DFT results

At the HSE06 level, BaAl₂Se₄ (barium aluminum selenide) in #125 shows a computed VBM–CBM gap of 3.89 eV.
At the HSE06 level, Li(O₂)₄ in #10 shows a computed VBM–CBM gap of 0.25 eV.
According to HSE06, AgCoSe₄ (silver cobalt selenide) in #10 has a computed VBM–CBM gap of 0.00 eV.
At the HSE06 level, TlAc₂US₆ (thallium actinium uranium sulfide) in #146 shows a computed VBM–CBM gap of 1.82 eV.
At the r²SCAN level, Mn₃Al₂Si₃ (manganese aluminum silicide) in #2 shows a computed VBM–CBM gap of 0.00 eV.
At the HSE06 level, K₂LaPrS₄ (potassium lanthanum praseodymium sulfide) in #10 (remark: 4f levels left out) shows a computed VBM–CBM gap of 3.29 eV.
At the r2SCAN+rVV10 level, C₁₂H₂₈N₂O₄Pd in #2 shows a computed VBM–CBM gap of 3.21 eV.
According to HSE06, CuTi2O2(PO4)2 in P21/c has a computed VBM–CBM gap of 4.02 eV.